[AM05] FeIr2 in #164, magnetic ordering: UUD: total magnetic moment per atom = 0.18 μB/atom
[r²SCAN] MnRu3Co in #107 (remark: not the ground state; doubtful): total magnetic moment per atom = 1.11 μB/atom